First-principles data

r²SCAN predicts that Ge diffusing by the vacancy mechanism in NbSi₂ [P6₂22] (occupying the Si lattice site, associated with a missing Si atom) has a Bader charge on Ge in the most stable configuration of -0.50 e, a m_Ge, lowest-energy state of 0 μB, a relaxation volume in the lowest-energy state of 1.0 Å^3, a closest Ge-Nb contact in the lowest-energy structure of 2.61 angstrom and a closest Ge-Si contact in the lowest-energy structure of 2.63 angstrom.
r²SCAN gives a substitutional Ge impurity at the Si site in NiSi₂ [Fm3̄m] a QTAIM atomic charge q(Ge) of 0.16 e, a magnetic moment on the Ge atom of 0 μB, a shortest germanium-nickel distance of 2.39 angstrom and a shortest germanium-silicon distance of 2.72 angstrom.
r²SCAN gives one excess Ge atom in MoC [P6̄m2] (having replaced one C by kick-out, that C pushed off its site) a QTAIM atomic charge q(Ge) of -0.04 e, a magnetic moment on the Ge atom of 0 μB, a defect relaxation volume of 16.0 Å^3, a shortest germanium-carbon distance of 2.01 angstrom and a shortest germanium-molybdenum distance of 2.27 angstrom.
r2SCAN on r2SCAN+rVV10 geometries predicts that a surface Ge atom (bonded to 3 Ge, and to I of the adsorbate; 0.6 Å below the adsorbate-free surface's top heavy atom; one of 3 alike) beside intact adsorbed HfI4 on bare Ge(100) in the p(2×2) buckled-dimer reconstruction (θ = 0.78 nm⁻²) has a ground-state q_Bader(Ge) of 0.12 e, a Bader atomic charge q(Ge) in the core-hole final state, hole charge counted of -0.16 e and an initial-state ΔBE(Ge 3d5/2) range across like atoms (max − min) of 0.22 eV.
r²SCAN predicts that an extra Ge atom in organosilicate glass (SiCOH) with one methyl group to each Si (charge +1, mean over cells' lowest sites) (remark: the glass is a bond-switching model) has a Bader effective charge of Ge, positive for electron loss of 0.76 e and a net spin moment of 1 μB.
r²SCAN predicts that one excess Ge atom in Nb₂N [P3̄1m] (having replaced one N by kick-out, that N pushed off its site) has a QTAIM atomic charge q(Ge) of -1.21 e, a magnetic moment on the Ge atom of 0 μB, a defect relaxation volume of 19.1 Å^3, a shortest germanium-niobium distance of 2.38 angstrom and a shortest germanium-nitrogen distance of 2.76 angstrom.
r²SCAN predicts that Ge migration by the vacancy mechanism in VN [P-6m2] (on V's site, paired with a vacancy of V) (remark: a structure wasn't relaxed in its final electronic state) has a net Bader charge of the Ge atom in the transition state of 1.56 e, a local magnetic moment on Ge in the transition state of 0.01 μB, a relaxation volume at the saddle point of 3.5 Å^3, a nearest germanium-nitrogen distance at the transition state of 2.07 angstrom and a nearest germanium-vanadium distance at the transition state of 2.62 angstrom.